DFT results

lithium orthoniobate (Li$_{3}$NbO$_{4}$) (space group No. 13), (010) surface plane, Li-terminated, with LiO$_{2}$ beneath
functional: DFT (r2SCAN)
E − E$_{VBM}$ of occupied surface states: 0.11 eV
direction-averaged surface stress (tensile positive): -0.6 N/m

Ba$_{8}$Al$_{10}$O$_{5}$(BO$_{3}$)$_{12}$ (space group No. 2), (101) surface plane, terminated by 2 Al (out of Al$_{2}$O$_{3}$B$_{3}$), with 2 O (out of O$_{3}$B), 2 O, OB (out of O$_{3}$B), O$_{3}$B$_{3}$ (out of Al$_{2}$O$_{3}$B$_{3}$) and O beneath
functional: DFT (r2SCAN)
E − E$_{VBM}$ of occupied surface states: 0.50 eV
direction-averaged surface stress (tensile positive): 0.2 N/m

(101)-oriented monoclinic Na2CO3 surface (space group C2/m), NaCO2-terminated, with O beneath
functional: DFT (r2SCAN)
E − E$_{VBM}$ of occupied surface states: 0.54 eV
energy of the lowest unoccupied surface state below the CBM: 1.06 eV
direction-averaged surface stress (tensile positive): 0.5 N/m

RbF·H$_{2}$O (space group No. 62), (101) surface plane, RbO$_{2}$-terminated, with 2 H beneath
functional: DFT (r2SCAN)
E − E$_{VBM}$ of occupied surface states: 0.22 eV
energy of the lowest unoccupied surface state below the CBM: 0.10 eV
direction-averaged surface stress (tensile positive): 0.3 N/m

Rb$_{2}$LiDyBr$_{6}$ (space group No. 225), (110) surface plane, terminated by half a layer of Br, with Rb$_{2}$LiDyBr$_{2}$ beneath
functional: r2SCAN+rVV10
remark: 4f levels left out
E − E$_{VBM}$ of occupied surface states: 0.43 eV
direction-averaged surface stress (tensile positive): 0.0 N/m

ScF3 (space group P6/mmm), (21-30) surface, ending in half a plane of ScF over F
functional: DFT (r2SCAN)
E − E$_{VBM}$ of occupied surface states: 0.75 eV
direction-averaged surface stress (tensile positive): 0.6 N/m

AlV3O9 (space group C2/c), (001) surface, ending in half a plane of AlO over O
functional: DFT (r2SCAN)
E − E$_{VBM}$ of occupied surface states: 0.39 eV
direction-averaged surface stress (tensile positive): 0.4 N/m

CaMoF$_{6}$ (space group No. 148), (01$\bar{1}$2) surface plane, F-terminated, with 2 F beneath
functional: r2SCAN+U
E − E$_{VBM}$ of occupied surface states: 0.39 eV
direction-averaged surface stress (tensile positive): 0.0 N/m

La$_{4}$MnSe$_{7}$ (space group No. 8), (010) surface plane, La$_{4}$MnSe$_{7}$-terminated, with La$_{4}$MnSe$_{7}$ beneath
functional: r2SCAN+rVV10
E − E$_{VBM}$ of occupied surface states: 0.37 eV
direction-averaged surface stress (tensile positive): 0.9 N/m

CaLaAl$_{3}$O$_{7}$ (space group No. 4), (100) surface plane, terminated by half a layer of La, with Ca beneath
functional: DFT (r2SCAN)
E − E$_{VBM}$ of occupied surface states: 0.28 eV
direction-averaged surface stress (tensile positive): -2.0 N/m

K$_{2}$TiF$_{5}$ (space group No. 62), (010) surface plane, terminated by half a layer of K$_{2}$F, with F beneath
functional: r2SCAN+U
E − E$_{VBM}$ of occupied surface states: 0.36 eV
energy of the lowest unoccupied surface state below the CBM: 0.12 eV
direction-averaged surface stress (tensile positive): -0.3 N/m

SrGeOSe2 (space group P212121), (103) surface, ending in SrO (out of SrO2Se) over Se, Se, OSe (out of SrO2Se) and GeSe
functional: DFT (r2SCAN)
E − E$_{VBM}$ of occupied surface states: 0.24 eV
energy of the lowest unoccupied surface state below the CBM: 0.38 eV
direction-averaged surface stress (tensile positive): 0.3 N/m

Ba$_{3}$(BO$_{3}$)As (space group No. 194), (10$\bar{1}$3) surface plane, terminated by half a layer of As, with BaO$_{3}$ beneath
functional: DFT (r2SCAN)
E − E$_{VBM}$ of occupied surface states: 0.42 eV
energy of the lowest unoccupied surface state below the CBM: 0.99 eV
direction-averaged surface stress (tensile positive): 0.0 N/m

Y$_{2}$CuFeO$_{6}$ (space group No. 14), (010) surface plane, terminated by 2 O, with Y beneath
functional: r2SCAN+U
E − E$_{VBM}$ of occupied surface states: 0.32 eV
direction-averaged surface stress (tensile positive): 1.7 N/m

CaBiVO$_{5}$ (space group No. 61), (010) surface plane, O-terminated, with Ca beneath
functional: DFT (r2SCAN)
E − E$_{VBM}$ of occupied surface states: 0.29 eV
energy of the lowest unoccupied surface state below the CBM: 0.13 eV
direction-averaged surface stress (tensile positive): -1.9 N/m

C$_{8}$H$_{8}$Cu$_{2}$N$_{8}$ (space group No. 14), (10$\bar{2}$) surface plane, terminated by N (out of CNH), with CH (out of CNH) and H beneath
functional: r2SCAN+rVV10
E − E$_{VBM}$ of occupied surface states: 0.48 eV
direction-averaged surface stress (tensile positive): 0.0 N/m